DFT results

We ran ωB97M-V//r2SCAN+rVV10 on Ge(100)-(2×1) with one Cl on each dimer atom and adsorbed NH₃ (adsorbed as the whole molecule, 0.78 per square nanometre) (remark: not checked against measurements) and found that its adsorption energy (negative if bound) is -0.44 eV.